DFT results

ωB97X-D3(BJ) predicts that the gas-phase protolysis Ru(Me-amd)2(CO)2 + N2H4 → Ru(Me-amd)(NH2NH)(CO)2 + HMe-amd (HMe-amd: N,N'-dimethylacetamidine, Me-amd: N,N'-dimethylacetamidinate) has a length of the first reactant's ruthenium–nitrogen bond undergoing reaction of 2.09 Å, a Mayer's bond order for the reacting ruthenium-nitrogen bond in the first-listed reactant of 1.02, a Ru partial charge in the first reactant (Hirshfeld scheme) of 0.42 e, a bond distance d(H–N) (reactant 2, reacting bond) of 1.02 Å and a MBO(H–N) for the reacting bond in the second reactant of 0.99.